Calculated properties

Sc-Nb co-doped Pbcn HfO2 (3.12 cat.% Sc, 3.12 cat.% Nb), zero external stress, random alloy modelled by one Hf30ScNbO64 SQS | r2SCAN+rVV10 | effective coordination of O atoms 2.9 | average length of bonds to O 2.077 angstrom
zinc blende AlN with Gd on 41.7% of the cation sites, stress-free, one quasi-random Al28Gd20N48 cell | r2SCAN meta-GGA (remark: not checked against measurements) | relative energy with respect to the wurtzite phase 81.6 meV per formula unit
Si-O bond breaking (silylated oxide or low-k film cluster: SiF3-OSi(CH3)3, etching species: OH⁻, solvent: water), explicit solvation by 3 further H2O, 1 mol dm⁻³ etchant, by an associative mechanism | LC-ωPBE-D3(BJ)/SMD//B3LYP-D4 (remark: this method missed its lab check; in ωB97M-V/SMD it lies below a neighboring minimum, so is no barrier from that side) | Gibbs free energy of the fourth transition state (Si-O bond cleavage) relative to the separated reactants at 25 °C -10.1 kJ mol⁻¹
isolated Mo adatom on Al(110) | transition-state theory on RPBE with r2SCAN+rVV10's prefactor (remark: the same calculation in r2SCAN+rVV10 missed its lab check on barriers; the adatom is metastable, as it's lower once it enters or rearranges the surface; the prefactor is assumed, and may be tenfold off) | exchange rate per path with a surface atom at 25 °C 4e+10 s⁻¹ | exchange rate per path with a surface atom at 100 °C 1e+11 s⁻¹
tetragonal polymorph of HfO2 (P42/nmc), epitaxial constraint: polar phase (001), biaxial strain +1%, orientation chosen by lowest energy for this phase | r2SCAN meta-GGA (remark: not checked against measurements) | shortest cell edge in the pseudocubic setting 5.039 angstrom | middle pseudocubic lattice parameter 5.080 angstrom | largest pseudocubic lattice parameter 5.299 angstrom
gaseous CoCp(PH3)⁻, doublet, anion of: (cyclopentadienyl)(phosphine)cobalt | ωB97X-D3(BJ) | zero-point energy 2.961 eV
Sc-doped m-HfO2 (P21/c), 12.5 cat% Sc, with 3.12% compensating O vacancies, +2% biaxial strain relative to the polar phase's (111) plane, lowest-energy orientation for this phase, one Hf28Sc4O62 SQS cell | r2SCAN+rVV10 (remark: not checked against measurements) | ⟨ε^S⟩, static relative permittivity 18.0 | static ε^S33 in the film frame, long axis at ~55° and twofold axis at ~55° to the film normal, normal within the obtuse monoclinic angle 19.2 | mean optical dielectric constant 4.64 | minimum principal value of the static relative permittivity tensor at fixed strain 15.5 | intermediate principal value of the clamped static dielectric tensor 19.1 | largest principal low-frequency dielectric constant, clamped (fixed strain) 19.3
a-InGaZnO4 (cooling rate 270 K/ps), Ga atom (with a share of the trapped electrons; neighbours O at 1.92, 1.93, 1.93 and 1.98 Å; nearest metal Ga at 2.78 Å; 1.87 Å from the defect) at an O vacancy (charge 0; the missing O was bonded to 1 In, 1 Ga and 2 Zn; nearest metals Zn at 1.8 Å, Ga at 1.9 Å, In at 2.0 Å, Zn at 2.5 Å and Zn at 3.7 Å) | HSE06 on r2SCAN geometries (remark: such values missed their lab check; a learned potential made the glass; the sign means little, as η is near 1) | ⁷¹Ga NMR quadrupolar coupling parameter C_Q -14.7 MHz | quadrupole asymmetry parameter η 0.99
O vacancy near the interface of a SiO2 layer on top of Si3N4, 2.6 Å from interface 2 in a-SiO2, coordinated by 2 Si | HISS (remark: one site in one model; not converged with the cell's size; the same calculation in HSE06 missed its lab check) | (+2/0) charge transition level above the VBM of amorphous Si3N4 1.12 eV
MFM capacitor at 0 V (ferroelectric: tetragonal P4mm BaTiO3 (001), both electrodes: Cr (001)), 17 cation planes thick, ending in BaO, bcc Cr strained to fit the film, abrupt single-domain model, polarity named as it started, planes counted from the interface that the polarization points away from | r2SCAN+rVV10 (remark: not checked against measurements; the film lost most of its polarization as it relaxed) | out-of-plane polar off-centering of cations relative to anions in cation plane 7 0.09 angstrom | out-of-plane polar off-centering of cations relative to anions in cation plane 8 0.08 angstrom | out-of-plane polar off-centering of cations relative to anions in cation plane 9 0.03 angstrom | out-of-plane polar off-centering of cations relative to anions in cation plane 10 -0.01 angstrom | out-of-plane polar off-centering of cations relative to anions in cation plane 11 -0.05 angstrom | out-of-plane polar off-centering of cations relative to anions in cation plane 12 -0.10 angstrom
gaseous Pb(OH)⁺, singlet, cation of: hydroxolead | ωB97X-D3(BJ) | charge on the Pb atom from Hirshfeld population analysis (HPA) 1.15 e | Hirshfeld partial charge of the OH fragment -0.15 e
Cu (Fm-3m), substitutional-interstitial F-H pair (F on the Cu site), periodic simulation cell of 108 sites | PBEsol on rescaled r2SCAN geometries (remark: not checked against measurements; only an order of magnitude, with no vibrational entropy) | log10 of the equilibrium association constant K = [XY]/([X][Y]) in dilute solution at 100 °C (pair and free-solute concentrations per host atom) 2.7 | log10 of the equilibrium association constant K = [XY]/([X][Y]) in dilute solution at 400 °C (pair and free-solute concentrations per host atom) 1.3
polar dissociation of an isolated CrI2 molecule to CrI⁺ and I⁻ by electron impact | B2GP-PLYP-D3(BJ)//ωB97X-D3(BJ) (remark: not checked against measurements) | thermochemical threshold Eth(0 K) 7.49 eV
bare W(110), reaction [C3H9O3Si]* + Hf(NMe2)4 → NMe2* + [C3H9O3Si]Hf(NMe2)3* (Hf(NMe2)4 = tetrakis(dimethylamido)hafnium) at a full inhibitor layer of trimethoxy(phenyl)silane (bound by SiPh(OMe)3 → SiC9H13O3* + ½ H2; 1.3 per nm²), 1.48 nm² cell | r2SCAN+rVV10 (remark: not checked against measurements; from a constrained structure, not a true saddle) | ETS relative to the separated reactants 0.07 eV | surface reaction barrier starting from the adsorbed state 1.16 eV
H-containing amorphous SiBCN (8 at.% H, simulated as Si28B24N54C8H10), reaction B-C + H2 → B-H + H-C of one molecule with one B-C bond, for a single site chosen for its low-energy transition state, bond length 1.72 Å, the B under attack bound to 1 N and 2 C and the departing C to 4 B, B–C–B angles to the bond 87°, 109° and 119° | PBE0-D3(BJ) on r2SCAN+rVV10 geometries (remark: the glass is a bond-switching model; this glass's gap and easiest reactions may be those of defects) | calculated Eg (Γ point, unreacted cell without the molecule) 3.82 eV | calculated band gap Eg of the simulation cell (Γ point, pre-reactive complex) 3.82 eV | calculated band gap Eg at Γ for the transition structure 3.81 eV | calculated Γ-point band gap of the product supercell 3.76 eV
polar dissociation of an isolated SiH(NH2) molecule to Si(NH2)⁺ and H⁻ by electron impact | ωB97M-V//ωB97X-D3(BJ) (remark: not checked against measurements) | thermochemical threshold Eth(0 K) 9.11 eV